| Formula | Case | Functional | Remark | Shortest bond from adsorbate Hf to surface Ti [Å] |
|---|---|---|---|---|
| Hf(NEtMe)4 adsorbed on bare Ti(0001) | non-dissociative adsorption, θ = 0.64 nm⁻² | rev-vdW-DF2 | at best metastable, as a reacted form is lower in r2SCAN+rVV10 | 2.90 |